Calculated properties

1. rhombohedral cobalt selenide Co3Se8(10-11) surface (R-3): learned potential, on a structure that it relaxed and DFT didn't adsorption energy of atomic hydrogen with the structure optimized and evaluated by a machine-learning potential -0.22 eV, adsorption energy of atomic sulfur with the structure optimized and evaluated by a machine-learning potential 0.00 eV, E_ads(H) − E_ads(S) (MLIP relaxation and energies) -0.22 eV
2. TiNi2P2 (P-3m1), (11-20) surface: learned potential, on a structure that it relaxed and DFT didn't adsorption energy of atomic hydrogen with the structure optimized and evaluated by a machine-learning potential -0.26 eV, adsorption energy E_ads of OH (structure optimized and energy computed with a machine-learning interatomic potential) -0.96 eV, adsorption energy difference E_ads(H) − E_ads(OH) from MLIP relaxations 0.71 eV
3. monoclinic nickel zinc germanide Ni2ZnGe(100) surface (P21): PET-MAD, on a structure that it relaxed and DFT didn't adsorption energy of atomic hydrogen with the structure optimized and evaluated by a machine-learning potential -0.35 eV, adsorption energy E_ads of CH3 (structure optimized and energy computed with a machine-learning interatomic potential) 0.56 eV, adsorption energy difference E_ads(H) − E_ads(CH3) from MLIP relaxations -0.91 eV
4. hexagonal terbium gold germanide TbAuGe(10-12) surface (P63mc): learned potential, on a structure that it relaxed and DFT didn't adsorption energy of atomic hydrogen with the structure optimized and evaluated by a machine-learning potential -0.71 eV, adsorption energy E_ads of CH3 (structure optimized and energy computed with a machine-learning interatomic potential) 0.14 eV, adsorption energy difference E_ads(H) − E_ads(CH3) from MLIP relaxations -0.85 eV
5. IrGe (Pnma), (011) surface: learned potential, on a structure that it relaxed and DFT didn't adsorption energy of atomic hydrogen with the structure optimized and evaluated by a machine-learning potential -0.49 eV, adsorption energy of atomic oxygen with the structure optimized and evaluated by a machine-learning potential 1.42 eV, E_ads(H) − E_ads(O) (MLIP relaxation and energies) -1.91 eV